DFT results

Compound & Space group & Case & Functional & Remark & Result \\
\hline
Ca2RhPdN & P4/mmm, #123 & neutral Pd vacancy, supercell of 40 atoms & r2SCAN+SOC & doubtful: the average over energy may be far from the value at the Fermi level itself, and can even change the other way & N(E) within ~0.4 eV of EF 0.402 states/eV per atom \\
ordered PtSe1.8Te0.2 & P1, #1 & neutral Se vacancy (site 2 of 9), supercell of 30 atoms & TASK & - & N(E) within ~0.4 eV of EF 0.236 states/eV per atom \\
MnPt3Sb8 & R-3, #148 & neutral H interstitial defect, supercell of 24 atoms & r2SCAN & not the ground state & N(E) within ~0.4 eV of EF 0.189 states/eV per atom; spin polarisation near the Fermi level 1.74 %; total spin moment per cell 5.118 μ_B \\
Y6As2PTe3 & P-1, #2 & Cl replacing Te (site 2 of 2), on 1 of 9 sublattice sites & r2SCAN & - & N(E) within ~0.4 eV of EF 0.352 states/eV per atom \\
Yb2MnSe4 & Fd-3m, #227 & - & EV93 & 4f moments left out & N(E) within ~0.4 eV of EF 0.009 states/eV per atom; largest local magnetic moment (spin contribution) 4.218 μ_B \\
UNi4Al & F-43m, #216 & neutral U-on-Ni antisite defect, supercell of 24 atoms & PBEsol & - & N(E) within ~0.4 eV of EF 1.349 states/eV per atom \\
YZnFeO6 & P312, #149 & - & WC & doubtful & N(E) within ~0.4 eV of EF 0.695 states/eV per atom; spin polarisation near the Fermi level 31.05 % \\
Nb3WMo4 & P4/mmm, #123 & - & r2SCAN+SOC & - & N(E) within ~0.4 eV of EF 0.553 states/eV per atom \\